Computed values

r2SCAN predicts that oxygen vacancy in amorphous In–Zn–O (In:Zn = 1:1) (remark: a learned potential made the glass; not checked against measurements) has a site-to-site standard deviation of the minimum single-hop vacancy migration barrier, q = +2 of 0.36 eV. r2SCAN predicts that polar Pca2₁ ZrO₂ with cation-site fractions of 12.5% La and 12.5% Ta (fully relaxed (zero stress), one Zr₂₄La₄Ta₄O₆₄ SQS realization, single ferroelectric domain, Voigt axes 1 ∥ long lattice vector and 3 ∥ P counted from fluorite) (remark: not checked against measurements; the polar phase is strongly distorted) has an elastic constant C44 of 64 GPa, an elastic constant C55 of 14 GPa and an elastic constant C66 of 52 GPa. ωB97M-V//ωB97X-D3(BJ) predicts that the gas-phase dissociation TaO2F⁺ → TaOF + O⁺ (remark: not checked against measurements; spin-contaminated) has a dissociation energy at 0 K of 9.90 eV. transition-state theory on r2SCAN+rVV10 predicts that MoCl5 adsorbed on a full inhibitor layer of butylphosphonic acid (bound by BuPO3H2 + OH* → PC4H10O3* + H2O; 5.6 per nm²), less one molecule per cell, on Cu2O(100) with 5.6 bridging OH per nm² (a model of copper's native oxide) (1.43 nm² cell, gas at 10 Pa) (remark: not checked against measurements; its electronic state is in doubt; the adsorbed precursor is ionized, so this holds only at about one per cell; the reference layer relaxed to a lower form; with estimated vibrations) has a log10 θ_eq of the intact molecule at 400 °C, neglecting reactions of -3.7. rev-vdW-DF2 predicts that the reaction TaNCl* → TaN* + Cl* on N-terminated ε-TaN(10-11) has a length of the breaking Ta-Cl bond in the transition state of 3.21 Å, a ν‡ (magnitude of the imaginary frequency, fixed slab) of 93 1/cm, a net adsorbate charge at the transition state from Bader analysis of -1.09 e and a ZPE(TS) − ZPE(reactant state) of -0.01 eV. rev-vdW-DF2 gives CO₂* → CO* + O* over Ir(111) with a CO precoverage of 5.8 per nm² (supercell area of 1.03 nm²) (remark: this method missed its lab check on clean surfaces' barriers) an activation energy from the adsorbed reactant of 0.74 eV, a reverse E_a relative to isolated adsorbed products of 1.22 eV, a transition-state level on the energy profile, with the gas-phase reactant as zero of 0.52 eV and a transition-state energy relative to that on the clean surface, both referenced to the gas phase of 0.21 eV. PBEsol predicts that the band of the antisymmetric C-H stretch of CH3 bonded to C (6 modes per cell) at the reacting site after the step N-H* + Hf(NEtMe)4 → N-Hf(NEtMe)3* + HNEtMe on β-Si₃N₄(0001) with 6.0 NH₂/nm² and 6.0 NH/nm² (1.5 nm² surface cell) (remark: the product may have lower forms) has a mean length of the bonds involved in the stretch of 1.104 Å. ωB97M-V//ωB97X-D3(BJ) gives the gas-phase dissociation AlMe(OEt)⁻ → Al(OEt) + CH3⁻ (remark: not checked against measurements) a dissociation energy at 0 K of 2.36 eV. rev-vdW-DF2 gives the reaction Mo((CH3)3CN)2(N(CH3)2)2* + O* → Mo((CH3)3CN)2(CH3NCH2)(N(CH3)2)* + OH* on Mo(110) precovered with 9.1 O per nm² (1.75 nm² cell) (remark: this method missed its lab check on clean surfaces' barriers; the layer rearranges into a higher form than its reference, and a lower one may exist) an E_TS − E_IS, with the reactants adsorbed separately as the initial state of 1.34 eV. PBEsol gives Sn₃Hf₅ in P6₃/mcm, hexagonal (r²SCAN geometry) a (ρ₀λ)_a, constant mean free path of 35.1 ×10⁻¹⁶ Ω m², a resistivity–mean free path product for transport along c, constant-λ approximation of 17.5 ×10⁻¹⁶ Ω m² and a resistivity scaling figure of merit ρλ (constant-λ approximation, from orientation-averaged σ) of 26.3 ×10⁻¹⁶ Ω m². HSE06-D3//r2SCAN+rVV10 predicts that CF₃COOH on the 2×1 reconstructed Si(100) surface terminated by one Cl per dimer atom (adsorbed without dissociation, 0.85/nm²) (remark: not checked against measurements; at best metastable, as a reacted form is lower in r2SCAN+rVV10) has an adsorption energy (negative if bound) of -0.26 eV. one-shot HSE06 on r2SCAN+rVV10 orbitals and geometries predicts that a freestanding ZrO₂ membrane with (001) faces and 6 cation layers, derived from the polar oIII polymorph (Pca2_1) (polar c axis, 27 Å² surface cell with 2 H₂O adsorbed per face and 1 H⁺ moved from the P+ face to the P− face) (remark: not checked against measurements) has a surface energy σ (mean of both faces, relative to the crystal and free H2O at 0 K) of -0.1 J/m^2, a ΔE vs. bulk m-phase (P21/c) and free H₂O at 0 K of 34.4 meV per cation and an E(parent bulk) − E(monoclinic P21/c bulk) of 62.4 meV per cation.